Simulation summary

According to r2SCAN, Al1 Ru3 Si2 (space group P4/mmm) has a plasma frequency of 6.07 eV, a rms Fermi velocity of 8.72 ×10⁵ m/s, a resistivity times mean free path of 12.8 ×10⁻¹⁶ Ω m², a lowest plasma frequency of 5.91 eV, a highest plasma frequency of 6.15 eV and a resistivity times mean free path along best axis of 12.4 ×10⁻¹⁶ Ω m². At the r2SCAN level, V6CoPt (space group Pm-3) shows a plasma frequency of 3.21 eV, a rms Fermi velocity of 2.50 ×10⁵ m/s, a resistivity times mean free path of 13.9 ×10⁻¹⁶ Ω m² and a spin polarisation of current of -32 %. According to r2SCAN, CuPt-type PtAg has a plasma frequency of 7.17 eV, a rms Fermi velocity of 9.00 ×10⁵ m/s, a resistivity times mean free path of 8.73 ×10⁻¹⁶ Ω m², a lowest plasma frequency of 5.58 eV, a highest plasma frequency of 7.85 eV and a resistivity times mean free path along best axis of 7.27 ×10⁻¹⁶ Ω m². According to r2SCAN, Cu1 La1 (space group Cmcm) has a plasma frequency of 3.50 eV, a rms Fermi velocity of 3.97 ×10⁵ m/s, a resistivity times mean free path of 17.1 ×10⁻¹⁶ Ω m², a lowest plasma frequency of 3.01 eV, a highest plasma frequency of 3.74 eV and a resistivity times mean free path along best axis of 15.1 ×10⁻¹⁶ Ω m².